Calculated properties

According to MACE-MPA-0 (machine-learned potential), Al2 N1 O1 Sc1 Si1 (space group R-3m) (remark: doubtful: it relaxed to a cell whose proportions differ from the given one's by over 8%) has a shear modulus (Hill average) of 43.73 GPa, a Young's modulus (Hill average) of 115.3 GPa, an elastic constant C11 of 150.3 GPa, an elastic constant C12 of 70.06 GPa, an elastic constant C13 of 90.72 GPa and an elastic constant C33 of 150.4 GPa.